compound & case & theory & remark & result \\
\hline
gas-phase reaction AlMe(NH2)2 → Al(NH2)2 + Me & - & a collision-limit estimate on PBE0-D3(BJ) & not checked against measurements & upper-bound log10 k(p→∞) at 200 °C, with k in s⁻¹ -19.6; upper-bound log10 k(p→∞) at 300 °C, with k in s⁻¹ -13.0; upper-bound log10 k(p→∞) at 400 °C, with k in s⁻¹ -8.4 \\
Si(100)-(2×1), with one H on each dimer atom & etch step Br2(g) → Br (on its neighbour Si) + Br (on the site's own Si), with the surface's Si-Si parted (the first reaction of Br2 near the Si-Si back bond of (*Si)2(*SiH)SiH), 1.18 nm² cell & RPBE//r²SCAN+rVV10 & r2SCAN+rVV10 missed its lab check on barriers; another bond may react more easily & E$_a$ from the adsorbed state 0.42 eV; relative energy of the transition state, with the separated reactants as zero 0.50 eV; activation energy of the reverse reaction 2.22 eV; overall barrier height, max(E$_j$ − E$_i$) for state j after state i 0.50 eV \\
RuAl(110) (clean surface) & C atom (in CHO2; bonded to 2 O, and to 2 Ru of the surface) of reacted HCOOH (split into CHO2 (on Al and Ru) and H (on Ru)), coverage 1.00 per nm² & RPBE ΔSCF on r²SCAN+rVV10 geometries & its lab check passed, but had no case like this; other products may be lower & binding energy E$_b$ of the carbon 1s level with respect to the Fermi energy after calibration to one experimental line 286.51 eV \\
amorphous GaZnO_x (Ga/Zn = 1/5) & O atom (of a hydroxyl; neighbours Zn at 1.97 Å (which has 4 O), Zn at 2.05 Å (4 O), Zn at 2.06 Å (4 O); H at 0.980 Å; 0.98 Å from the defect) at interstitial H (charge -1; as a hydroxyl; nearest metals Zn at 2.5 Å, Zn at 2.6 Å, Zn at 2.7 Å, Zn at 3.0 Å and Zn at 3.0 Å) & HSE06 ΔSCF on r²SCAN geometries & a learned potential made the glass; it may ionize in a larger cell; metals trap two of the electrons, and in HSE06 such forms are almost never as stable as charge +1; without the cell's charged background, about 0.2 eV higher per unit of positive charge & O 1s XPS binding energy shift vs. the mean over O atoms in the defect-free film 1.52 eV \\